Q: What does r2SCAN on HSE06 geometries give for Cu on Al's site in alpha-Al2O3 [R-3c] (charge +1, spin 1/2, about C1 symmetry, nucleus: Al with 6 O at 1.84 to 1.96 Å, 2.81 Å from the atom with the most spin) (remark: the isotropic part lacks core polarization)?
A: The isotropic component of the aluminum-27 hyperfine interaction is -7.38 MHz and the axial part b of the aluminum-27 hyperfine interaction (A∥ = A<sub>iso</sub> + 2b) is 0.52 MHz.

Q: What does DD-PBE0 on HSE06 geometries give for a vacancy of N in wurtzite AlN [P63mc] (charge 0, spin 1/2, about Cs symmetry, nucleus: Al with 4 N at 1.88 to 1.89 Å, 3.05 Å from the atom with the most spin) (remark: the isotropic part lacks core polarization)?
A: The isotropic component of the aluminum-27 hyperfine interaction is 20.4 MHz and the axial part b of the aluminum-27 hyperfine interaction (A∥ = A<sub>iso</sub> + 2b) is 1.68 MHz.